compound  theory  shortest distance across [Å]  interface dipole [eV]
SrGa4(112)/HfS2(0001) interface  r²SCAN+rVV10  2.50  -1.35